Within PBEsol+U, α-Sn2P2O7 is found to have a calculated band gap of 3.34 eV.
Within LDA+U, cubic TiF3 is found to have a calculated band gap of 0.00 eV.
Within WC, CoNiCuAl2 (P3m1) (at 12 GPa) is found to have a calculated band gap of 0.00 eV.
the Fe-Al compound Fe2Al3 (P-3m1) (on the lattice of Fe2Ga3) was studied in hybrid DFT (HSE06), where its calculated band gap equals 0.00 eV.
Within hybrid DFT (HSE06), Ba3HfMn2O9 (barium hafnium manganese oxide) (P-3m1) (+4.5% shear strain between [0001] and [11-20]) is found to have a calculated band gap of 2.57 eV.
Within MS-B86bl, Hf3Zr3PtSb2 (hafnium zirconium platinum antimonide) (P-62m) (+2% biaxial strain in the (0001) plane) is found to have a calculated band gap of 0.00 eV.
Within PBEsol+DMFT, the Mn-Pd-In compound MnPd6In (P4/mmm) is found to have a calculated band gap of 0.00 eV.
Within DFT (PBEsol), NaNbS2 (sodium niobium sulfide) (P-6m2) is found to have a calculated band gap of 0.47 eV.
Pd3TaTeSe7 (Pm) was studied in r2SCAN+SOC, where its calculated band gap equals 0.00 eV.
the Mn-Co-In compound MnCo2In3 (P4/mmm) was studied in AM05, where its calculated band gap equals 0.00 eV.
Within hybrid DFT (HSE06), Zr4PbC2Se (P-6m2) is found to have a calculated band gap of 0.00 eV.
Within TASK, the Ce-Pt-Zn compound CePt2Zn3 (P6/mmm) is found to have a calculated band gap of 0.00 eV.